Computed values

| formula | symmetry | case | theory | remark | result |
|---|---|---|---|---|---|
| La2Ir3RhSi4 | P-4m2 | - | LAK | - | average DOS within approximately ±0.4 eV of the Fermi level 0.358 states/eV per atom |
| CuZr2Sb3 | P-4m2 | neutral Zr vacancy, 24-atom cell | DFT-PBEsol | - | average DOS within approximately ±0.4 eV of the Fermi level 0.572 states/eV per atom |
| monoclinic Ta2PdTe6 | C2/m, monoclinic | - | r²SCAN+SOC | - | average DOS within approximately ±0.4 eV of the Fermi level 0.275 states/eV per atom |
| V2TiSe6 | - | 2D sheet | TM | - | average DOS within approximately ±0.4 eV of the Fermi level 0.445 states/eV per atom; spin polarisation in the vicinity of the Fermi level 18.96 %; largest local magnetic moment (spin contribution) 0.952 μ_B |
| tetragonal CuMg7O8 | P4/mmm, tetragonal | neutral Mg_Cu, 64-atom simulation cell | DFT-r2SCAN | - | average DOS within approximately ±0.4 eV of the Fermi level 0.147 states/eV per atom |
| monoclinic InY4S2 | P21/m, monoclinic | Sn_In, 1 out of 4 | AM05 | - | average DOS within approximately ±0.4 eV of the Fermi level 0.647 states/eV per atom |
| hexagonal ScS | P63/mmc, hexagonal | (11-20) face, thickness t = 3.6 Å | BEEF-vdW | - | average DOS within approximately ±0.4 eV of the Fermi level 0.655 states/eV per atom |
| Mg15Co | P-6m2 | - | DFT (LDA) | - | average DOS within approximately ±0.4 eV of the Fermi level 0.554 states/eV per atom; spin polarisation in the vicinity of the Fermi level -22.96 %; largest local magnetic moment (spin contribution) 0.783 μ_B |
| Ni3InSn2 | P6/mmm | - | optB86b-vdW | - | average DOS within approximately ±0.4 eV of the Fermi level 0.439 states/eV per atom |
| filled skutterudite Fe4NdP12 | - | - | optPBE-vdW | - | average DOS within approximately ±0.4 eV of the Fermi level 0.879 states/eV per atom; spin polarisation in the vicinity of the Fermi level 27.37 %; largest local magnetic moment (spin contribution) 2.910 μ_B |
| orthorhombic InMg5 | Cmmm, orthorhombic | neutral In_Mg (site 3 of 3), 36-atom simulation cell | SCAN | - | average DOS within approximately ±0.4 eV of the Fermi level 0.414 states/eV per atom |
| trigonal Cu2ScCaGe2 | P-3m1, trigonal | Ga_Ge, 12.5% Ga-doped | DFT-PBEsol | - | average DOS within approximately ±0.4 eV of the Fermi level 0.360 states/eV per atom |
| cubic Zn7Rh | Fm-3m, cubic | neutral Rh_Zn (next to 12 Zn), 32-atom simulation cell | HISS | - | average DOS within approximately ±0.4 eV of the Fermi level 0.289 states/eV per atom |
| orthorhombic CoIr2Mo | Amm2, orthorhombic | neutral V_Ir (site 2 of 3), 32-atom simulation cell | HSE12s | - | average DOS within approximately ±0.4 eV of the Fermi level 0.472 states/eV per atom; spin polarisation in the vicinity of the Fermi level 4.99 %; largest local magnetic moment (spin contribution) 2.402 μ_B |
| RhSn2 | I4/mcm | Nb substituting for Rh, 1 in 8 | WC | - | average DOS within approximately ±0.4 eV of the Fermi level 0.428 states/eV per atom |
| hP12-WB2 | P63/mmc | Mn substituting for W, 1 in 16 | r²SCAN+rVV10 | - | average DOS within approximately ±0.4 eV of the Fermi level 0.264 states/eV per atom |
| cubic Pb3Y | Pm-3m, cubic | Ca_Y, 12.5% Ca-doped | DFT-r2SCAN | doubtful | average DOS within approximately ±0.4 eV of the Fermi level 0.501 states/eV per atom |
| tetragonal ScY4As5 | I4/m, tetragonal | - | r²SCAN+SOC | - | average DOS within approximately ±0.4 eV of the Fermi level 0.091 states/eV per atom |
| orthorhombic Sn8CuY4 | Pmm2, orthorhombic | Hf_Y (site 3 of 4), 1 out of 8 | DFT-r2SCAN | - | average DOS within approximately ±0.4 eV of the Fermi level 0.327 states/eV per atom |
| Pd9NiSn2 | P4/mmm | - | AM05 | not the ground state; doubtful | average DOS within approximately ±0.4 eV of the Fermi level 1.052 states/eV per atom |
| orthorhombic AlCu5Ag6 | Amm2, orthorhombic | neutral V_Ag (next to 6 Ag and 6 Cu), 36-atom simulation cell | DFT-r2SCAN | - | average DOS within approximately ±0.4 eV of the Fermi level 0.300 states/eV per atom |
| rhombohedral Al6Ga2Ag3 | R-3m, rhombohedral | Pb_Al (next to 9 Al and 3 Ga), 1 out of 24 | BEEF-vdW | doubtful | average DOS within approximately ±0.4 eV of the Fermi level 0.335 states/eV per atom |
| tetragonal Al2Cr | I41/amd, tetragonal | - | optB86b-vdW | - | average DOS within approximately ±0.4 eV of the Fermi level 0.689 states/eV per atom; spin polarisation in the vicinity of the Fermi level 28.73 %; largest local magnetic moment (spin contribution) 2.298 μ_B |
| tetragonal Nb8CN4 | P4/mmm, tetragonal | - | DFT-HSE06 | - | average DOS within approximately ±0.4 eV of the Fermi level 0.439 states/eV per atom |
| MgNi3 | P-4m2 | neutral Ni vacancy (16-fold site), 24-atom cell | DFT-PBEsol | - | average DOS within approximately ±0.4 eV of the Fermi level 1.058 states/eV per atom |
| tetragonal MgNaRb2F6 | I4/mmm, tetragonal | - | r²SCAN+D4 | - | average DOS within approximately ±0.4 eV of the Fermi level 1.417 states/eV per atom |
| MnB | Cmcm | Sc substituting for Mn, 1 in 12 | DFT-HSE06 | - | average DOS within approximately ±0.4 eV of the Fermi level 0.318 states/eV per atom; spin polarisation in the vicinity of the Fermi level -15.79 %; M_tot per cell 34.73 μ_B; largest local magnetic moment (spin contribution) 3.498 μ_B |
| cubic Ni5Nb | F-43m, cubic | neutral V_Nb, 24-atom simulation cell | DFT-PBEsol | - | average DOS within approximately ±0.4 eV of the Fermi level 1.389 states/eV per atom |
| monoclinic InPt4Hf | P21/m, monoclinic | - | SOGGA11 | - | average DOS within approximately ±0.4 eV of the Fermi level 0.359 states/eV per atom |
| monoclinic Al9CuNiPt4 | Cm, monoclinic | neutral V_Pt (site 1 of 4), 45-atom simulation cell | DFT-r2SCAN | - | average DOS within approximately ±0.4 eV of the Fermi level 0.420 states/eV per atom |
| ZrMn6GaSn5 | P-6m2 | neutral Sn vacancy (site 1 of 4), 39-atom cell | DFT-PBEsol | - | average DOS within approximately ±0.4 eV of the Fermi level 0.729 states/eV per atom; spin polarisation in the vicinity of the Fermi level -5.15 %; largest local magnetic moment (spin contribution) 2.436 μ_B |
| tetragonal W3V4 | I4/mmm, tetragonal | - | DFT-HSE06 | - | average DOS within approximately ±0.4 eV of the Fermi level 0.844 states/eV per atom |